Q: What does r²SCAN give for LaYRu2Si4 in Pm?
A: The imaginary part of the dielectric constant due to interband transitions at 0.5 eV is 41, the imaginary part of the dielectric constant due to interband transitions at 0.75 eV is 31, the imaginary part of the dielectric constant due to interband transitions at 1 eV is 17, the imaginary part of the dielectric constant due to interband transitions at 1.25 eV is 17, the imaginary part of the dielectric constant due to interband transitions at 1.5 eV is 17 and the imaginary part of the dielectric constant due to interband transitions at 2 eV is 14.